Calculated properties

Formula & Space group & Functional & Remark & Formation energy per atom [eV per atom] \\
\hline
RhIr$_{3}$CaSr & #160 & DFT (PBEsol) & - & -0.30 \\
CuAuRh$_{2}$Sc$_{4}$ & #166 & rev-vdW-DF2 & doubtful: it includes the strain energy of another functional's geometry & -0.78 \\